At the RPBE level, MoHfN2 (space group P-3m1) shows an average volume per atom of 11.2 Å3/atom.
According to r2SCAN+D3(BJ)-ATM, Ca3Cu2O4Cl2 (space group I4/mmm) (+1.2% uniaxial strain along [001]) has an average DOS within approximately ±0.4 eV of the Fermi level of 0.137 states/eV per atom.
At the PET-OMat-S (machine-learned potential) level, Tl2V3Ti3C2 (space group P-4m2) shows an average volume per atom of 14.5 Å3/atom.
According to revPBE, Zn2SrSb2 (space group P-3m1) has an average DOS within approximately ±0.2 eV of the Fermi level of 0.034 states/eV per atom.
According to GGA-PBEsol, AuKS (space group Cmcm) (-1.6% [001] uniaxial strain) (remark: without LO-TO splitting) has a highest-frequency Γ mode without LO–TO splitting of 331 cm-1.
According to HSE06@PBE, ordered Ge1.5Si1.5N4 (space group C2) ((010) biaxial strain, ε = -1%) has a calculated minimum direct band gap of 4.447 eV.
At the GGA-PBE level, GeSc2Se2Te2 (space group I-4m2) ((001) biaxial strain, ε = -3.6%) shows an average volume per atom of 24.8 Å3/atom.
At the LDA level, ZrZnH6 (space group R-3m) (remark: doubtful) shows an average DOS within approximately ±0.2 eV of the Fermi level of 0.101 states/eV per atom.
According to PBE+D3(BJ), Bi2TaScCl2 (space group P2/m) (pressure: 4 GPa) has an average volume per atom of 22.1 Å3/atom.
At the GGA-PBEsol level, cubic molybdenum monocarbide (space group Fm-3m) (pressure: 3 GPa) shows an incompressibility of 371 GPa.
At the CHGNet 0.3.0 (machine-learned potential) level, TiTa2C3 (space group P-3m1) (-3.6% [0001] uniaxial strain) shows an average volume per atom of 10.8 Å3/atom.
According to GGA-PBEsol, V2ScN2Br (space group P-6m2) (+1.5% [1-100] uniaxial strain) has a cell parameter a of 3.102 Å, a c lattice constant of 9.255 Å, a calculated density of 5.534 g/cm3, an average nearest-neighbor distance of 2.087 Å, a shortest V–X distance (X in the first shell) of 1.976 Å and a longest V–neighbour distance in the first coordination sphere of 1.990 Å.